DFT results

compound & symmetry & system & method & maximum change in position of a host atom [Å] \\
\hline
BGe$_{2}$Hf$_{6}$ & #157 & neutral vacancy on the hafnium sublattice (14-fold site), 27-atom cell & r²SCAN & 0.101 \\